- V3Mo3Si2 (space group R32, #155): HSE12s near-Fermi-level density of states (DOS, window half-width ≈ 0.2 eV) 0.321 states/eV per atom
- Cu3Ge (100) (space group I4/mmm, #139), slab thickness = 3.7 Å: DFT-HSE06 near-Fermi-level density of states (DOS, window half-width ≈ 0.2 eV) 0.265 states/eV per atom
- CeAgCd2 (110) (space group Fm-3m, #225), slab thickness = 5.0 Å: DFT-r2SCAN near-Fermi-level density of states (DOS, window half-width ≈ 0.2 eV) 2.071 states/eV per atom, spin polarization near E_F 75.93 %, maximum local spin moment 0.918 μB
- AuCu3Al2 (space group I41/amd), (001) surface, 11.5 Å film: BLYP (remark: doubtful) near-Fermi-level density of states (DOS, window half-width ≈ 0.2 eV) 0.377 states/eV per atom
- Cs2BiF6 (111) (space group Fm-3m, #225), slab thickness = 5.4 Å: DFT-r2SCAN (remark: doubtful: the average over energy may be far from the value at the Fermi level itself, and can even change the other way) near-Fermi-level density of states (DOS, window half-width ≈ 0.2 eV) 0.552 states/eV per atom
- Ca4Mg5Sc (110) (space group P4/mmm, #123), slab thickness = 8.0 Å: DFT-r2SCAN near-Fermi-level density of states (DOS, window half-width ≈ 0.2 eV) 1.012 states/eV per atom
- Ta2WB2, film, in (100) orientation,, thickness ≈ 12 Å, indices referred to the ordered cell: DFT-HSE06 near-Fermi-level density of states (DOS, window half-width ≈ 0.2 eV) 0.321 states/eV per atom
- Ti4GeSi (101) (space group P4/mcc, #124), slab thickness = 7.7 Å: DFT-r2SCAN near-Fermi-level density of states (DOS, window half-width ≈ 0.2 eV) 0.819 states/eV per atom
- HgAsP (11-20) (space group P3m1, #156), slab thickness = 10.5 Å: mBEEF near-Fermi-level density of states (DOS, window half-width ≈ 0.2 eV) 0.114 states/eV per atom
- TaNiGe (001) (space group Pnma, #62), slab thickness = 7.1 Å: DFT-PBEsol near-Fermi-level density of states (DOS, window half-width ≈ 0.2 eV) 0.912 states/eV per atom
- RuNi2Ga3 (101) (space group P4/mmm, #123), slab thickness = 8.4 Å: DFT-PBEsol near-Fermi-level density of states (DOS, window half-width ≈ 0.2 eV) 0.556 states/eV per atom
- SrLaCu2Sb2 (space group P-3m1, #164): N12-SX near-Fermi-level density of states (DOS, window half-width ≈ 0.2 eV) 0.305 states/eV per atom
- TiCu2Ga (space group Fm-3m, #225): HSE03 near-Fermi-level density of states (DOS, window half-width ≈ 0.2 eV) 0.340 states/eV per atom, average Fermi velocity 6.195 10⁵ m/s
- ZrSi2-type HfGe2: WC near-Fermi-level density of states (DOS, window half-width ≈ 0.2 eV) 0.294 states/eV per atom
- Pt4Pd3 (space group Immm, #71): DFT (LDA) near-Fermi-level density of states (DOS, window half-width ≈ 0.2 eV) 1.992 states/eV per atom
- NbIr, film, in (101) orientation,, ~9 Å thick, outermost Nb replaced by V: DFT-HSE06 near-Fermi-level density of states (DOS, window half-width ≈ 0.2 eV) 0.495 states/eV per atom, spin polarization near E_F -3.96 %, maximum local spin moment 2.107 μB